DFT results

compound, space group, theory, result
Zr₃IrPtAuZn₃, "P6̄, hexagonal", r²SCAN, number of electrons in occupied 5d states per Au atom 9.6; DOS-weighted average of E − EF over occupied Au 5d states -5.28 eV; number of electrons in occupied 3d states per Zn atom 9.9; DOS-weighted average of E − EF over occupied Zn 3d states -7.34 eV
Li2NpMo2O10, P-1, r²SCAN+U, number of electrons in occupied 2p states per O atom 4.7; occupied O 2p band centre relative to the VBM -2.20 eV
KAsBrF₃, "P1̄, triclinic", r²SCAN, number of electrons in occupied 3p states per K atom 6.0; occupied K 3p band centre relative to the VBM -11.80 eV; number of electrons in occupied 4s states per As atom 1.6; occupied As 4s band centre relative to the VBM -7.79 eV; number of electrons in occupied 4p states per As atom 1.4; occupied As 4p band centre relative to the VBM -4.92 eV
C₁₄H₁₄MnN₄O₄, "Iba2, orthorhombic", r²SCAN+rVV10, number of electrons in occupied 2p states per N atom 3.5; occupied N 2p band centre relative to the VBM -6.60 eV; number of electrons in occupied 1s states per H atom 0.5; occupied H 1s band centre relative to the VBM -7.44 eV
LaCoSn₃, "Cmmm, orthorhombic", r²SCAN, number of electrons in occupied 5s states per Sn atom 1.4; DOS-weighted average of E − EF over occupied Sn 5s states -7.56 eV; number of electrons in occupied 5p states per Sn atom 2.7; DOS-weighted average of E − EF over occupied Sn 5p states -2.82 eV
Pt₉Cu₂Au, "P4/mmm, tetragonal", r²SCAN, number of electrons in occupied 5d states per Pt atom 9.0; DOS-weighted average of E − EF over occupied Pt 5d states -3.30 eV; number of electrons in occupied 3d states per Cu atom 9.7; DOS-weighted average of E − EF over occupied Cu 3d states -2.25 eV; number of electrons in occupied 5d states per Au atom 9.6; DOS-weighted average of E − EF over occupied Au 5d states -4.51 eV
InGa3, P63/mmc, r²SCAN, number of electrons in occupied 5s states per In atom 1.2; DOS-weighted average of E − EF over occupied In 5s states -4.57 eV; number of electrons in occupied 5p states per In atom 1.7; DOS-weighted average of E − EF over occupied In 5p states -4.31 eV; number of electrons in occupied 4s states per Ga atom 1.3; DOS-weighted average of E − EF over occupied Ga 4s states -5.02 eV
TaRh₂Te₆, "C2/m, monoclinic", r²SCAN+rVV10, number of electrons in occupied 5p states per Te atom 4.1; DOS-weighted average of E − EF over occupied Te 5p states -3.49 eV
Co₂Rh₄Pt₃, "C2/m, monoclinic", r²SCAN, number of electrons in occupied 3d states per Co atom 7.6; DOS-weighted average of E − EF over occupied Co 3d states -2.91 eV; number of electrons in occupied 4d states per Rh atom 8.2; DOS-weighted average of E − EF over occupied Rh 4d states -2.81 eV; number of electrons in occupied 5d states per Pt atom 8.9; DOS-weighted average of E − EF over occupied Pt 5d states -3.84 eV
PdPS₄, "P1̄, triclinic", r²SCAN+rVV10, number of electrons in occupied 4d states per Pd atom 8.8; DOS-weighted average of E − EF over occupied Pd 4d states -2.46 eV; number of electrons in occupied 3p states per P atom 2.8; number of electrons in occupied 3p states per S atom 4.4; DOS-weighted average of E − EF over occupied S 3p states -2.77 eV
Pd₃Ag₄, "C2/m, monoclinic", r²SCAN, number of electrons in occupied 4d states per Pd atom 9.5; DOS-weighted average of E − EF over occupied Pd 4d states -2.07 eV; number of electrons in occupied 4d states per Ag atom 9.9; DOS-weighted average of E − EF over occupied Ag 4d states -4.42 eV
AgRuO₃, "Pmmm, orthorhombic", r²SCAN, number of electrons in occupied 4d states per Ag atom 9.7; DOS-weighted average of E − EF over occupied Ag 4d states -3.33 eV; number of electrons in occupied 4d states per Ru atom 5.8; DOS-weighted average of E − EF over occupied Ru 4d states -4.01 eV; number of electrons in occupied 2p states per O atom 4.8; DOS-weighted average of E − EF over occupied O 2p states -4.50 eV
CaLaMnRuO₆, "Pc, monoclinic", r²SCAN+U, number of electrons in occupied 4d states per Ru atom 5.6; occupied Ru 4d band centre relative to the VBM -4.81 eV; number of electrons in occupied 2p states per O atom 5.0; occupied O 2p band centre relative to the VBM -3.88 eV
C₂₈H₃₆O₂S₄Si₂, "P1̄, triclinic", r²SCAN+rVV10, number of electrons in occupied 1s states per H atom 0.6; occupied H 1s band centre relative to the VBM -5.58 eV; number of electrons in occupied 3p states per Si atom 1.6; occupied Si 3p band centre relative to the VBM -3.95 eV; number of electrons in occupied 2p states per C atom 2.9; occupied C 2p band centre relative to the VBM -5.42 eV
La₆RhAg₂C, "P2₁/c, monoclinic", r²SCAN, number of electrons in occupied 5d states per La atom 2.1; DOS-weighted average of E − EF over occupied La 5d states -1.63 eV; number of electrons in occupied 4f states per La atom 0.2; DOS-weighted average of E − EF over occupied La 4f states -1.60 eV; number of electrons in occupied 4d states per Rh atom 8.3; DOS-weighted average of E − EF over occupied Rh 4d states -2.83 eV
Cu2SbTe, P-6m2, r²SCAN, number of electrons in occupied 3d states per Cu atom 9.7; DOS-weighted average of E − EF over occupied Cu 3d states -3.42 eV; number of electrons in occupied 5s states per Sb atom 1.8; DOS-weighted average of E − EF over occupied Sb 5s states -9.41 eV; number of electrons in occupied 5p states per Sb atom 3.5; DOS-weighted average of E − EF over occupied Sb 5p states -3.48 eV
ZrTaNi, "Fmmm, orthorhombic", r²SCAN, number of electrons in occupied 4d states per Zr atom 3.2; DOS-weighted average of E − EF over occupied Zr 4d states -1.95 eV; number of electrons in occupied 5d states per Ta atom 4.0; DOS-weighted average of E − EF over occupied Ta 5d states -1.88 eV; number of electrons in occupied 3d states per Ni atom 8.7; DOS-weighted average of E − EF over occupied Ni 3d states -2.64 eV
Rh₂SbO₆, "P4₂/mnm, tetragonal", r²SCAN, number of electrons in occupied 2p states per O atom 4.9; DOS-weighted average of E − EF over occupied O 2p states -4.54 eV
Ba₃Ag₃Zn, "C2/m, monoclinic", r²SCAN, number of electrons in occupied 5p states per Ba atom 6.0; DOS-weighted average of E − EF over occupied Ba 5p states -14.35 eV; number of electrons in occupied 4d states per Ag atom 9.9; DOS-weighted average of E − EF over occupied Ag 4d states -4.97 eV; number of electrons in occupied 3d states per Zn atom 10; DOS-weighted average of E − EF over occupied Zn 3d states -7.52 eV
Tm₃Ni₁₃B₂, "P6/mmm, hexagonal", r²SCAN, number of electrons in occupied 5d states per Tm atom 2.3; DOS-weighted average of E − EF over occupied Tm 5d states -3.00 eV; number of electrons in occupied 3d states per Ni atom 8.8; DOS-weighted average of E − EF over occupied Ni 3d states -2.11 eV; number of electrons in occupied 2p states per B atom 2.7; DOS-weighted average of E − EF over occupied B 2p states -4.58 eV
Ba2PdGe2, C2/m, r²SCAN, number of electrons in occupied 4p states per Ge atom 3.4; DOS-weighted average of E − EF over occupied Ge 4p states -1.92 eV
In2Ga2Sn, C2/m, r²SCAN, number of electrons in occupied 5s states per In atom 1.3; DOS-weighted average of E − EF over occupied In 5s states -4.61 eV; number of electrons in occupied 5p states per In atom 1.7; DOS-weighted average of E − EF over occupied In 5p states -3.86 eV; number of electrons in occupied 4s states per Ga atom 1.2; DOS-weighted average of E − EF over occupied Ga 4s states -5.43 eV
TiV₆Ga, "Amm2, orthorhombic", r²SCAN, number of electrons in occupied 3d states per Ti atom 3.0; DOS-weighted average of E − EF over occupied Ti 3d states -1.55 eV; number of electrons in occupied 3d states per V atom 4.0; DOS-weighted average of E − EF over occupied V 3d states -1.48 eV; number of electrons in occupied 4s states per Ga atom 1.2; DOS-weighted average of E − EF over occupied Ga 4s states -7.18 eV
CrMn3, P-4m2, r²SCAN, number of electrons in occupied 3d states per Cr atom 5.1; DOS-weighted average of E − EF over occupied Cr 3d states -2.30 eV; number of electrons in occupied 3d states per Mn atom 5.6; DOS-weighted average of E − EF over occupied Mn 3d states -2.99 eV